First-principles data

Calculations on the reaction of MoF5 with SiHCl3 to form Mo(SiCl3)F4 and HF in the gas phase with ωB97X-D3(BJ) yield a Mo-F distance (reacting bond in the first reactant) of 1.81 Å, a Mo-F Mayer bond order (reacting bond in the first reactant) of 0.96, a Hirshfeld charge on the Mo in the first reactant of 1.08 e, a H-Si distance (reacting bond in the second reactant) of 1.47 Å and a H-Si Mayer bond order (reacting bond in the second reactant) of 0.94.

Calculations on the reaction of MoOF4 with SiH2Cl2 to form MoO(SiHCl2)F3 and HF in the gas phase with ωB97X-D3(BJ) yield a Mo-F distance (reacting bond in the first reactant) of 1.84 Å, a Mo-F Mayer bond order (reacting bond in the first reactant) of 0.90, a Hirshfeld charge on the Mo in the first reactant of 1.13 e, a H-Si distance (reacting bond in the second reactant) of 1.47 Å and a H-Si Mayer bond order (reacting bond in the second reactant) of 0.94.

With ωB97X-D3(BJ), we obtain for the MoOF4 + Al(C2H5)3 → MoO(C2H5)F3 + Al(C2H5)2F TS (ligand exchange, gas phase) (elementary reaction 2 of 2 in the spin-singlet route) a Mo-F distance (bond that the reaction breaks) of 2.40 Å, a Mo-F Mayer bond order (bond that the reaction breaks) of 0.21, a Al-C distance (bond that the reaction breaks) of 2.71 Å, a Al-C Mayer bond order (bond that the reaction breaks) of 0.09, a Mo-C distance (bond that the reaction forms) of 2.21 Å and a Mo-C Mayer bond order (bond that the reaction forms) of 0.92.